First-principles data

crystal  space group  case  theory  remark  result  measured
Sr2NbTiO6  P4/mmm  -  PBEsol  -  density of states within about 0.2 eV of the Fermi level 0.188 states/eV per atom  -
trigonal MnGeN₂  P3m1  +1% biaxial strain in the (0001) plane  LDA  not the ground state  density of states within about 0.2 eV of the Fermi level 0.531 states/eV per atom; mean Fermi velocity 2.354 10⁵ m/s; spin polarisation near the Fermi level -49.89 %; largest spin moment on one atom 2.096 μB  unstrained MnGeN2 (Pna21): ordered moment = 3.5 μB (for Mn, 298 K)